DFT results

1. Hf₄Zr₂S₃ (P-1, triclinic): GGA-PBEsol N(E) within ~0.4 eV of EF 0.408 states/eV per atom, Hill shear modulus 57.74 GPa, polycrystalline Young's modulus (Hill) 152.3 GPa, maximum zone-centre phonon frequency ω_max of the modelled cell 374.0 1/cm, formation energy referenced to the P-3m1 phases of Zr₂S and Hf₂S 1.303 meV/atom, ν (Hill average) 0.319
2. Ti3Fe2Pd (P4/mmm), (110) surface, 10.1 Å film: HSE (remark: doubtful: it includes the strain energy of another functional's geometry) surface energy γ 2.5 J/m^2
3. Cu₂SnBi(10-10) slab (P-3m1, trigonal), 11.0 Å film: MACE-MPA-0 (machine-learned potential) surface energy γ 0.5 J/m^2
4. potassium orthovanadate(100) slab (I-42m, tetragonal), 13.9 Å film: r²SCAN+rVV10 calculated minimum vertical band gap 3.528 eV